First-principles data

Calculations on RhLiF<sub>4</sub> (Cmmm, No. 65) with Hartree-Fock+SOC yield an average volume per atom of 11.6 Å^3/atom.